Simulation summary

- GaPt2Si (P2_1/m): PBEsol (remark: without LO-TO splitting) highest-frequency Γ mode without LO–TO splitting 401 1/cm
- Nb4SnC2S (P-6m2): PBEsol (remark: without LO-TO splitting) highest-frequency Γ mode without LO–TO splitting 661 1/cm
- Sc2CoIn (P4/mmm): PBEsol (remark: without LO-TO splitting) highest-frequency Γ mode without LO–TO splitting 269 1/cm
- Co3Ir4Ru (P4/mmm): PBEsol (remark: without LO-TO splitting) highest-frequency Γ mode without LO–TO splitting 283 1/cm
- Y2La2Ge2O (I4/mmm): PBEsol (remark: without LO-TO splitting) highest-frequency Γ mode without LO–TO splitting 446 1/cm
- ZnPtSr (Pnma): PBEsol (remark: without LO-TO splitting) highest-frequency Γ mode without LO–TO splitting 173 1/cm
- HgAsP (P3m1): PBEsol (remark: without LO-TO splitting) highest-frequency Γ mode without LO–TO splitting 405 1/cm
- CaPS3 (C2/m): rev-vdW-DF2 (remark: without LO-TO splitting) highest-frequency Γ mode without LO–TO splitting 543 1/cm
- AlHgSCl (P3m1): PBEsol (remark: doubtful: it relaxed to a cell whose proportions differ from the given one's by over 8%; without LO-TO splitting) highest-frequency Γ mode without LO–TO splitting 590 1/cm
- Hf3V2S10 (C2/m): rVV10 (remark: without LO-TO splitting) highest-frequency Γ mode without LO–TO splitting 360 1/cm
- TiTe5 (Cmcm): rVV10 (remark: without LO-TO splitting) highest-frequency Γ mode without LO–TO splitting 251 1/cm
- Ag3PdSc4 (P4/mmm): PET-OMat-S (machine-learned potential) (remark: without LO-TO splitting) highest-frequency Γ mode without LO–TO splitting 222 1/cm
- Nb2TaGe2 (P4/mbm): PET-MAD-S 1.6 (machine-learned potential) (remark: without LO-TO splitting) highest-frequency Γ mode without LO–TO splitting 268 1/cm
- ScY3Mg2 (P4/mmm): PBEsol (remark: without LO-TO splitting) highest-frequency Γ mode without LO–TO splitting 226 1/cm
- Hf2ScN3 (P-3m1): PET-OMat-S (machine-learned potential) (remark: without LO-TO splitting) highest-frequency Γ mode without LO–TO splitting 510 1/cm
- ordered Cd0.2Hg0.8Se0.2Te0.8 (Imm2): PET-OMAD-S+D3(BJ) (machine-learned potential) (remark: without LO-TO splitting) highest-frequency Γ mode without LO–TO splitting 164 1/cm
- SnIrTe4 (C2/m): PBEsol (remark: without LO-TO splitting) highest-frequency Γ mode without LO–TO splitting 170 1/cm
- Zn6Pd5 (C2/m): PET-OMat-S (machine-learned potential) (remark: without LO-TO splitting) highest-frequency Γ mode without LO–TO splitting 217 1/cm
- Ag2CdGeSeTe3 (Cm): PBEsol (remark: without LO-TO splitting) highest-frequency Γ mode without LO–TO splitting 238 1/cm
- ordered Ba0.5Ca0.5Au (Fm-3m): LDA (remark: without LO-TO splitting) highest-frequency Γ mode without LO–TO splitting 161 1/cm
- V2MoFe (Fm-3m): PBEsol (remark: without LO-TO splitting) highest-frequency Γ mode without LO–TO splitting 269 1/cm
- Bi2ScSbTe6 (Pm): rVV10 (remark: without LO-TO splitting) highest-frequency Γ mode without LO–TO splitting 198 1/cm
- SrGeN2 (P21/c): PET-MAD-S 1.6 (machine-learned potential) (remark: without LO-TO splitting) highest-frequency Γ mode without LO–TO splitting 852 1/cm
- CrSeBr (P3m1): r²SCAN+rVV10 (remark: without LO-TO splitting) highest-frequency Γ mode without LO–TO splitting 304 1/cm
- ordered LaTe0.75S0.25 (R-3m): PET-OMat-S (machine-learned potential) (remark: without LO-TO splitting) highest-frequency Γ mode without LO–TO splitting 240 1/cm
- ordered La2S0.5Se2.5 (Immm): PBEsol (remark: without LO-TO splitting) highest-frequency Γ mode without LO–TO splitting 228 1/cm
- Zn2LaBaSi2 (P-3m1): PBEsol (remark: without LO-TO splitting) highest-frequency Γ mode without LO–TO splitting 308 1/cm
- Mg3Pt7 (C2/m): EAM (force field) (remark: without LO-TO splitting) highest-frequency Γ mode without LO–TO splitting 432 1/cm
- Ti2TaSiC4 (P3m1): MACE-MPA-0 (machine-learned potential) (remark: without LO-TO splitting) highest-frequency Γ mode without LO–TO splitting 594 1/cm
- Zr4HfCN4 (Imm2): PBEsol (remark: without LO-TO splitting) highest-frequency Γ mode without LO–TO splitting 584 1/cm
- PdKCsH2 (I4mm): PBEsol (remark: without LO-TO splitting) highest-frequency Γ mode without LO–TO splitting 1701 1/cm
- Al2Ir (P-62m): PBEsol (remark: without LO-TO splitting) highest-frequency Γ mode without LO–TO splitting 436 1/cm